Calculated properties

According to r2SCAN-D4//ωB97X-D3(BJ), the gas-phase dissociative ionization e⁻ + GaBr3(thf) → GaBr2(thf)⁺ + Br + 2 e⁻ (thf: tetrahydrofuran) (remark: not checked against measurements) has a thermochemical threshold at 0 K of 10.09 eV.

At the PBE0-D3(BJ)//ωB97X-D3(BJ) level, the gas-phase dissociative ionization e⁻ + InH(OtBu) → In(OtBu)⁺ + H + 2 e⁻ (remark: not checked against measurements) shows a thermochemical threshold at 0 K of 8.89 eV.

According to ωB97M-V//ωB97X-D3(BJ), the gas-phase dissociative electron attachment e⁻ + SnMe3(NC4H8) → SnMe2(NC4H8) + CH3⁻ (ligand: pyrrolidino) (remark: not checked against measurements) has a thermochemical threshold at 0 K of 2.80 eV.

At the B2GP-PLYP-D3(BJ)//ωB97X-D3(BJ) level, the gas-phase reaction e + SiFCl<sub>2</sub>Br → SiCl<sub>2</sub>Br + F⁺ + 2e (remark: not checked against measurements) shows a thermochemical threshold at 0 K of 23.83 eV.

At the r2SCAN-D4//ωB97X-D3(BJ) level, the BBr⁺ + Br + 2e⁻ channel in electron ionization of gaseous BBr<sub>2</sub> (remark: not checked against measurements) shows a thermochemical threshold at 0 K of 12.53 eV.

According to r2SCAN-D4//ωB97X-D3(BJ), the reaction SiFClI(g) + e⁻ → SiClI(g) + F⁻(g) (remark: not checked against measurements) has a thermochemical threshold at 0 K of 1.62 eV.

According to ωB97M-V//ωB97X-D3(BJ), the gas-phase dipolar dissociation e⁻ + CdO → Cd⁺ + O⁻ + e⁻ (remark: not checked against measurements; spin-contaminated; the neutral has a lower form) has a thermochemical threshold at 0 K of 8.16 eV.

According to r2SCAN-D4//ωB97X-D3(BJ), the gas-phase dissociative electron attachment e⁻ + SnO(OH) → Sn(OH)⁻ + O (remark: not checked against measurements) has a thermochemical threshold at 0 K of 2.75 eV.

According to CCSD(T)//ωB97X-D3(BJ), the gas-phase dissociative ionization e⁻ + PMe → P + CH3⁺ + 2 e⁻ (remark: not checked against measurements) has a thermochemical threshold at 0 K of 12.42 eV.

At the CCSD(T)//ωB97X-D3(BJ) level, the gas-phase dissociative ionization e⁻ + InMe2(OiPr) → InMe2⁺ + OiPr + 2 e⁻ (remark: not checked against measurements) shows a thermochemical threshold at 0 K of 9.45 eV.

According to PBE0-D3(BJ)//ωB97X-D3(BJ), the gas-phase dissociative electron attachment e⁻ + OsMe4 → OsMe3⁻ + CH3 (remark: not checked against measurements) has a thermochemical threshold at 0 K of 2.26 eV.

At the r2SCAN-D4//ωB97X-D3(BJ) level, the gas-phase dissociative electron attachment e⁻ + SnMe2Cl2 → SnMeCl2⁻ + CH3 (remark: not checked against measurements) shows a thermochemical threshold at 0 K of -0.40 eV.

According to CCSD(T)//ωB97X-D3(BJ), the gas-phase dissociative electron attachment e⁻ + GaMe(OH)2 → GaMe(OH)⁻ + OH (remark: not checked against measurements) has a thermochemical threshold at 0 K of 3.18 eV.

At the PBE0-D3(BJ)//ωB97X-D3(BJ) level, the gas-phase DI process e⁻ + As(NH<sub>2</sub>)<sub>3</sub> → 2e⁻ + As(NH<sub>2</sub>)<sub>2</sub>⁺ + NH<sub>2</sub> (remark: not checked against measurements) shows a thermochemical threshold at 0 K of 9.29 eV.

At the B2GP-PLYP-D3(BJ)//ωB97X-D3(BJ) level, the gas-phase dissociative ionization e⁻ + AlMe2(OCH2CF3) → AlMe2⁺ + OCH2CF3 + 2 e⁻ (remark: not checked against measurements) shows a thermochemical threshold at 0 K of 11.32 eV.

According to B2GP-PLYP-D3(BJ)//ωB97X-D3(BJ), the gas-phase ion-pair formation e⁻ + TaMeCl → TaCl⁺ + CH3⁻ + e⁻ (remark: not checked against measurements; a ground state's spin is unsure) has a thermochemical threshold at 0 K of 10.48 eV.

At the PBE0-D3(BJ)//ωB97X-D3(BJ) level, the gas-phase dissociative ionization e⁻ + Ge(OH)(OtBu) → Ge(OH)⁺ + OtBu + 2 e⁻ (remark: not checked against measurements) shows a thermochemical threshold at 0 K of 10.79 eV.

According to B2GP-PLYP-D3(BJ)//ωB97X-D3(BJ), the gas-phase reaction e + MoO<sub>2</sub>S → MoOS + O⁺ + 2e (remark: not checked against measurements) has a thermochemical threshold at 0 K of 19.77 eV.

According to B2GP-PLYP-D3(BJ)//ωB97X-D3(BJ), the gas-phase dissociative electron attachment e⁻ + Rh(Me-amd)(CO)2 → Rh(CO)2⁻ + Me-amd (Me-amd: N,N'-dimethylacetamidinato) (remark: not checked against measurements) has a thermochemical threshold at 0 K of 1.61 eV.

According to r2SCAN-D4//ωB97X-D3(BJ), the reaction Ag(PH<sub>3</sub>)(g) + e⁻ → Ag⁺(g) + PH<sub>3</sub>(g) + 2e⁻ (remark: not checked against measurements) has a thermochemical threshold at 0 K of 8.11 eV.

According to B2GP-PLYP-D3(BJ)//ωB97X-D3(BJ), the gas-phase ion-pair dissociation e⁻ + AlClBr<sub>2</sub> → AlBr<sub>2</sub>⁺ + Cl⁻ + e⁻ (remark: not checked against measurements) has a thermochemical threshold at 0 K of 8.83 eV.

At the B2GP-PLYP-D3(BJ)//ωB97X-D3(BJ) level, the gas-phase dissociative ionization e⁻ + ZnMe(SMe) → ZnMe + SMe⁺ + 2 e⁻ (remark: not checked against measurements) shows a thermochemical threshold at 0 K of 12.48 eV.

At the PBE0-D3(BJ)//ωB97X-D3(BJ) level, the gas-phase dipolar dissociation e⁻ + CH<sub>2</sub>FCHF<sub>2</sub> → CHF<sub>2</sub>⁻ + CH<sub>2</sub>F⁺ + e⁻ (parent molecule: 1,1,2-trifluoroethane) (remark: not checked against measurements) shows a thermochemical threshold at 0 K of 12.50 eV.

At the B2GP-PLYP-D3(BJ)//ωB97X-D3(BJ) level, the gas-phase dissociative ionization e⁻ + SnOI → SnI⁺ + O + 2 e⁻ (remark: not checked against measurements) shows a thermochemical threshold at 0 K of 10.18 eV.

According to PBE0-D3(BJ)//ωB97X-D3(BJ), the gas-phase dissociative electron attachment e⁻ + LaCp2 → LaCp⁻ + Cp (remark: not checked against measurements) has a thermochemical threshold at 0 K of 3.57 eV.

At the CCSD(T)//ωB97X-D3(BJ) level, the EI fragmentation Ta(SH)<sub>3</sub> + e⁻ → [SH]⁺ + Ta(SH)<sub>2</sub> + 2e⁻ (gas phase) (remark: not checked against measurements; a ground state's spin is unsure; the neutral has a lower form) shows a thermochemical threshold at 0 K of 14.22 eV.

According to B2GP-PLYP-D3(BJ)//ωB97X-D3(BJ), the gas-phase dissociative ionization e⁻ + SnMe2(tBu) → SnMe(tBu)⁺ + CH3 + 2 e⁻ (remark: not checked against measurements) has a thermochemical threshold at 0 K of 8.78 eV.

According to B2GP-PLYP-D3(BJ)//ωB97X-D3(BJ), the gas-phase dissociative ionization e⁻ + GaMe2(SiMe3) → GaMe2⁺ + SiMe3 + 2 e⁻ (remark: not checked against measurements) has a thermochemical threshold at 0 K of 8.82 eV.

At the PBE0-D3(BJ)//ωB97X-D3(BJ) level, the gas-phase dissociative electron attachment e⁻ + BMe2(NSi2H6) → BMe2⁻ + NSi2H6 (remark: not checked against measurements) shows a thermochemical threshold at 0 K of 5.70 eV.

According to PBE0-D3(BJ)//ωB97X-D3(BJ), the gas-phase dissociative electron attachment e⁻ + ZrCp2Cl2 → ZrCp2Cl + Cl⁻ (remark: not checked against measurements) has a thermochemical threshold at 0 K of 0.80 eV.

According to B2GP-PLYP-D3(BJ)//ωB97X-D3(BJ), the gas-phase dissociative ionization e⁻ + SnH3(NH2) → SnH2(NH2)⁺ + H + 2 e⁻ (remark: not checked against measurements) has a thermochemical threshold at 0 K of 9.88 eV.

At the r2SCAN-D4//ωB97X-D3(BJ) level, the dissociative attachment process e + CH<sub>2</sub>Cl → H + CHCl⁻ in the gas phase (remark: not checked against measurements) shows a thermochemical threshold at 0 K of 3.12 eV.